DFT results

With DD-PBE0 on HSE06 geometries, we obtain for substitutional tellurium on the oxygen site in monoclinic zirconium(IV) oxide (charge -1, spin 1/2, on the O site with 3 Zr at a mean 2.09 Å, about C1 symmetry, nucleus: Zr with 6 O at 2.11 to 2.26 Å and 1 Te at 2.60 Å, with the most spin) a net spin on the atom (in its Voronoi cell) of 0.391 electrons.
Calculations on the reaction Si-O + HBr → Si-Br + H-O of one molecule with one Si-O bond in non-crystalline SiOCN with 11 atom % H (represented by Si40O40N18C10H14) (averaged over 3 representative bonds) with PBE0-D3(BJ) on r²SCAN+rVV10 geometries (remark: barely checked against measurements; the glass is a bond-switching model; probably about 0.2 eV too low, to judge by coupled cluster on molecules; many such bonds gave no path; at some sites the attacked bond doesn't fully break; at some sites the search may have missed a lower form; at some sites a higher saddle may lie on the way) yield a transition-state energy (relative to the free gas and the empty glass) of 1.99 eV and an activation barrier (from the molecule's lowest state beside the bond) of 2.11 eV.